Calculated properties

Task: estimate the r²SCAN+rVV10 result for the reaction O-H* + AlMe2(OiPr) → O-AlMe(OiPr)* + CH4 (AlMe2(OiPr) = isopropoxodimethylaluminium) at a full inhibitor layer of acetic acid (bound by AcOH + OH* → C2H3O2* + H2O; 3.4 per nm²) on a-SiO2 (4.1 OH/nm²) (slab cell with a surface area of 1.45 nm²) (remark: an unconfirmed saddle; one patch of a glass that a learned potential made; the slab has a lower form).
Answer: reacting H-C distance at the transition state 1.34 Å, reacting Al-O distance at the transition state 3.13 Å, reacting O-H distance at the transition state 1.30 Å and reacting Al-C distance at the transition state 2.10 Å

Task: estimate the PBEsol on r²SCAN geometries result for Mn migration by the vacancy mechanism in CuAl2 (space group I4/mcm) (on Al's site, paired with a vacancy of Al, rich limits set by the pure elements or spontaneous vacancies, ignoring other compounds) (remark: the same calculation in r2SCAN missed its lab check; an upper bound; diffusion in real samples may be far faster).
Answer: activation energy of diffusion with equilibrium vacancies (Cu-rich) 1.86 eV and activation energy of diffusion with equilibrium vacancies (Al-rich) 2.12 eV

Q: What does rev-vdW-DF2//r²SCAN+rVV10 give for the reaction Mo(MeCp)(CO)2(NO) → O* + C8H7MoNO2* (Mo(MeCp)(CO)2(NO) = dicarbonyl(methylcyclopentadienyl)(nitrosyl)molybdenum) at a full inhibitor layer of acetylacetone (enol) (bound by Hacac → C5H7O2* + ½ H2; 3.3 per nm²) on bare Mo(110) (1.54 nm² cell) (remark: not checked against measurements; a higher saddle may lie on the way; the inhibitors move aside, over an unknown barrier)?
A: The transition-state energy (relative to the separated reactants) is 1.95 eV, the activation barrier (from the adsorbed state) is 2.49 eV and the shift of the transition-state energy by the inhibitor (inhibited less uninhibited surface, each at its best site) is 8.10 eV.

Q: What does scalar-relativistic r²SCAN give for an isolated pair of neutral Ga and Nb atoms (lowest electronic state found, classical scattering by the repulsive part of the potential, Ga striking Nb at rest, by laboratory energy) (remark: not checked against measurements)?
A: The nuclear stopping cross section (at 175 eV) is 364 eV Å², the nuclear stopping cross section (at 525 eV) is 674 eV Å², the nuclear stopping cross section (at 1750 eV) is 1220 eV Å² and the nuclear stopping cross section (at 5251 eV) is 1980 eV Å².

Task: estimate the PBEsol + Boltzmann transport with a constant mean free path result for TlPd2Li (space group I4/mmm, No. 139) (geometry optimized at the r²SCAN level) (remark: not checked against measurements).
Answer: transverse orbital magnetoresistance Δρ/ρ (averaged over three axes, with field times mean free path at 100 T nm) 0.60 %, transverse orbital magnetoresistance Δρ/ρ (averaged over three axes, with field times mean free path at 1000 T nm) 21 %, longitudinal orbital magnetoresistance Δρ/ρ (averaged over three axes, with field times mean free path at 100 T nm) 0.32 % and longitudinal orbital magnetoresistance Δρ/ρ (averaged over three axes, with field times mean free path at 1000 T nm) 9.0 %

Task: estimate the DD-RSH-CAM result for a substitutional In impurity at the Sb site (In_Sb) in antimonselite (antimony selenide) (4c Wyckoff site, 5 Se neighbors, mean distance 2.84 Å) (remark: a further charge may be stable; a charge may not be stable; a lower state may be missing).
Answer: lowest stable charge -2 e

Q: What does optB88-vdW//rev-vdW-DF2 give for the (101) surface of Rh2Si (space group Pnma, No. 62) (outer planes as cut: Si/Rh/Rh/Rh at depths of 0.0/0.2/0.5/0.7 Å, number 2 by rising energy of 2 such terminations, which differ deeper down, axes: 5.5 × 3.9 × 7.4 Å) (remark: not checked against measurements)?
A: The surface energy is 2.23 J/m2.

Task: estimate the ωB97X-D3(BJ) result for gaseous Ga(MeCp)Me⁻ (singlet, rearranged, anion of: methyl(methylcyclopentadienyl)gallium).
Answer: shortest Ga-C distance 2.111 Å

Q: What does ωB97M-V//ωB97X-D3(BJ) give for gaseous Mg(OH)2 (name: dihydroxomagnesium)?
A: The Mg 3s share of the extra electron's orbital in the relaxed anion is 53 %, the O 2p share of the extra electron's orbital in the relaxed anion is 7 %, the share of the extra electron's orbital in the relaxed anion that lies outside the free atoms' occupied shells is 36 % and the root-mean-square radius of the extra electron's orbital in the relaxed anion is 2.9 Å.

Task: estimate the ωB97M-V//r²SCAN+rVV10 result for Mo(NMe2)4 adsorbed on hydroxylated α-Al2O3(0001), with 15.3 bridging OH per nm² (molecular adsorbate, areal density 0.73 nm⁻²) (remark: not checked against measurements).
Answer: adsorption energy (negative if bound) -0.88 eV

Q: What does r²SCAN+rVV10 give for wurtzite AlN with Zn on 8.33% of the cation sites and Zr on 8.33% of the cation sites ((0001) film at 0% biaxial strain, one quasi-random Al40Zn4Zr4N48 cell)?
A: The mean Bader charge of Al is 2.50 e, the mean Bader charge of Zn is 1.09 e, the mean Bader charge of Zr is 2.29 e and the mean Bader charge of N is -2.36 e.

Task: estimate the r2SCAN result for an O atom (bonded to 1 In and 3 Zn; 2.85 Å from the defect) at an O vacancy holding one H (charge -1; as H on metal; the missing O was bonded to 2 In and 1 Ga; nearest metals Ga at 1.5 Å, In at 1.7 Å, In at 2.3 Å, Ga at 3.8 Å and In at 3.9 Å) in a-InGaZnO (In:Ga:Zn = 2:1:1) (remark: such values missed their lab check; a learned potential made the glass; metals trap two of the electrons, and in HSE06 such forms are almost never as stable as charge +1).
Answer: quadrupole coupling C_Q of ¹⁷O 3.58 MHz and field-gradient asymmetry η 0.75

Q: What does HSE06 on r²SCAN+rVV10 geometries give for the antipolar Pbca phase of Hf0.5Zr0.5O2 with B substituted on 6.25% of the cation sites and 1.56% of the O sites vacant for charge compensation (no applied stress, one SQS realization with cell contents Hf15Zr15B2O63) (remark: not checked against measurements)?
A: The energy relative to the polar Pca21 phase is -0.1 meV per formula unit.

Q: What does HSE06 give for Mn on Hf's site in monoclinic HfO2 (space group P21/c) (net spin 3 μB at charge 0 and 4 μB at charge -1) (remark: from an extrapolated curve; such barriers missed their lab check, and real ones can be far lower)?
A: The classical capture barrier from the configuration-coordinate curves (electron capture at charge 0) is 1.20 eV.

Task: estimate the r²SCAN+rVV10 result for a freestanding ZrO2 membrane with (001) faces and 6 cation layers, derived from the polar oIII polymorph (Pca2_1) (c as polar axis, both surfaces F-substituted, each with 1 × (2 F for one O) per 27 Å², P+ and P− faces as cut) (remark: not checked against measurements; the film left that phase as it relaxed, and what it became depends on the search).
Answer: mean bond length of F bound to 2 cations (at the polarization's positive face) 2.14 Å, mean Bader charge of F bound to 2 cations (at the polarization's positive face) -0.77 e, mean bond length of O bound to 2 cations (at the polarization's positive face) 1.95 Å, mean Bader charge of O bound to 2 cations (at the polarization's positive face) -1.17 e, mean bond length of O bound to 3 cations (at the polarization's positive face) 2.11 Å and mean Bader charge of O bound to 3 cations (at the polarization's positive face) -1.32 e

Task: estimate the HSE06 (partly with r²SCAN force constants) + T-matrix and Boltzmann transport result for a substitutional Sb impurity at the Be site (Sb_Be) in wurtzite beryllium oxide (+1 charge state, 1 × 10²⁰ defects per cm³, at 300 K within the relaxation time approximation, excluding scattering by free carriers) (remark: the same calculation in r2SCAN missed its lab check on dopants that give free carriers; the defect's scattering is probably a little low).
Answer: phonon frequency (below which 50% of the heat is carried) 11 THz and phonon mean free path (below which 50% of the heat is carried) 30 nm

Task: estimate the PBE0-D3(BJ) on r²SCAN+rVV10 geometries result for the reaction C=C + HF → C(F)-CH of one molecule with one C=C bond in amorphous carbon hydrogenated to 36 at.% H (model composition C96H54) (at one 1.35 Å bond picked as typical, with the attacked C bonded to 3 C, and the double bond's other C to 1 H and 2 C at angles of 120° and 124° to the bond) (remark: the glass is a bond-switching model).
Answer: computed gap of the cell at Γ (before the molecule comes) 3.67 eV, computed gap of the cell at Γ (with the molecule beside it, before it reacts) 3.67 eV, computed gap of the cell at Γ (at the transition state) 2.68 eV and computed gap of the cell at Γ (in the product) 3.77 eV

Q: What does HSE06 give for free-standing monolayer 2H-WSe2?
A: The computed band gap is 2.08 eV.

Q: What does harmonic transition-state theory on RPBE//rev-vdW-DF2 give for the reaction Ta(N(CH3)2)3(NH)* → Ta(N(CH3)2)3N* + H* on N-terminated ε-TaN(10-11)?
A: The log10 of the forward rate constant in s⁻¹ (200 °C) is -0.3, the log10 of the forward rate constant in s⁻¹ (300 °C) is 2.0, the log10 of the forward rate constant in s⁻¹ (400 °C) is 3.6 and the log10 of the backward rate constant in s⁻¹ (300 °C, per site at unit coverages) is -7.2.

Q: What does r²SCAN-D4//ωB97X-D3(BJ) give for the gas-phase dissociative electron attachment e⁻ + TiCpMe2 → TiCpMe + CH3⁻ (remark: not checked against measurements)?
A: The thermochemical threshold energy at 0 K is 2.56 eV.

Task: estimate the RPBE//rev-vdW-DF2 result for the surface reaction NH2NH(ads) → NH2(ads) + NH(ads) on Mo/N-terminated β-Mo2N(001) (remark: not checked against measurements).
Answer: reaction energy (each species adsorbed separately) -1.77 eV

Q: What does PBE0-D3(BJ)//ωB97X-D3(BJ) give for the reactant complex of the gas-phase oxidative addition Ru(dmbd)(CO)2 + HI → RuH(dmbd)I(CO)2 (singlet; dmbd: 2,3-dimethylbutadiene) (remark: not checked against measurements)?
A: The enthalpy at 298 K relative to the separated reactants is -68.8 kJ/mol.

Q: What does B2GP-PLYP-D3(BJ)//ωB97X-D3(BJ) give for the gas-phase dissociation Rh(allyl)(CO)3 → Rh(CO)3 + allyl (remark: not checked against measurements)?
A: The bond dissociation energy at 0 K is 2.65 eV.

Task: estimate the HSE06-D3//r²SCAN+rVV10 result for HBr adsorbed on bare rutile-phase SnO2(110) (coverage 0.78 per nm², reacted: split into Br (on Sn) and H (on O), 1 Br-H bond opened) (remark: not checked against measurements; depends on the slab's thickness).
Answer: reactive adsorption energy from the gas (negative if exothermic) -2.70 eV